Calculated properties

Crystal	System	Functional	Remark	Result
PbHf0.75Ti0.25O3/LaSc0.75Y0.25O3 heterojunction, pseudomorphic on PbHf0.75Ti0.25O3(001)	-	a dielectric-dependent hybrid + spin-orbit coupling	this method failed a lab check: barrier for electrons	conduction band offset of LaSc0.75Y0.25O3 with respect to PbHf0.75Ti0.25O3 2.120 eV
Pnnm CuSe2(101) on Fm-3m KCl(100)	-	r2SCAN+rVV10 with HSE06 band edges	this method failed a lab check: a barrier's change between two metals on one substrate	Schottky barrier height for electrons 4.23 eV; Schottky barrier height for holes 2.36 eV
ZrO2/crystalline Ti3HfN4 interface	-	r2SCAN with HSE06 band edges	a learned potential made the glass; doubtful	Schottky barrier height for holes 4.354 eV
hexagonal MoN(10-11)/antifluorite Mg2Si(111)	-	r2SCAN+rVV10	this method failed a lab check: work of separation	separation work 1.69 J m⁻²
MoP/H-terminated diamond(100) interface	-	r²SCAN	-	γ_int 1.98 J m⁻²
cubic TaN(100)/cubic TaIr3(100)	-	r2SCAN+rVV10	-	separation work 4.33 J m⁻²; minimum atom–atom distance between film and substrate 2.40 Å; contact potential difference -1.93 eV
hexagonal CdSe(11-20)/X1-La2SiO5(100)	-	r2SCAN+rVV10	-	separation work 0.75 J m⁻²; minimum atom–atom distance between film and substrate 2.36 Å; interfacial dipole 1.93 eV
WC-type MoP(10-11)/orthorhombic V2B3(010)	-	r2SCAN+rVV10	-	separation work 4.98 J m⁻²; minimum atom–atom distance between film and substrate 2.34 Å; contact potential difference 0.34 eV
tetragonal Cu2HgGeS4(001) covered by tetragonal Si3Ge(110) [diamond structure (100)]	-	r2SCAN+rVV10 with HSE06 band edges	-	valence band offset of Si3Ge with respect to Cu2HgGeS4 0.52 eV; conduction band offset of Si3Ge with respect to Cu2HgGeS4 0.27 eV
cubic Mg3NF3(100)/hexagonal CaIn2P2(10-10)	-	r2SCAN+rVV10	-	separation work 0.68 J m⁻²; minimum atom–atom distance between film and substrate 2.42 Å; interfacial dipole -1.43 eV
orthorhombic CaAg(111)/cubic CdSe(110)	-	r2SCAN+rVV10	this method failed a lab check: work of separation	separation work 1.58 J m⁻²
SiO2/Si(001):Fe_i, abrupt interface	1.69×10¹⁴ per cm²	r²SCAN	an idealized interface; this method failed its lab check	segregation energy from bulk Si 0.18 eV; dopant-induced potential step at the SiO2/Si interface (positive when SiO2 bands rise relative to Si) -0.07 eV
C2/c CaGa4O7(100) on Pna21 CdP2(010)	-	r2SCAN+rVV10	-	separation work 1.02 J m⁻²; minimum atom–atom distance between film and substrate 1.67 Å; interfacial dipole 1.37 eV
MoO3(100)–Nb(110) interface	-	r2SCAN+rVV10	this method failed its lab check	ideal work of separation (W_sep) 3.42 J m⁻²; Wad (capped at 2γ_metal) 3.42 J m⁻²; contact angle 68 deg
substitutional S at the SiO2/Si(110) interface, Si site, abrupt interface model	0.8×10¹⁴ per cm²	r²SCAN	another sort of site lies lower; an idealized interface; this method failed its lab check	segregation energy from bulk Si -1.76 eV; dopant-induced potential step at the SiO2/Si interface (positive when SiO2 bands rise relative to Si) -0.26 eV
trigonal Hf2N2S(0001)/trigonal BaMg2Sb2(0001)	-	r2SCAN+rVV10	-	separation work 0.79 J m⁻²; minimum atom–atom distance between film and substrate 2.14 Å; interfacial dipole 0.44 eV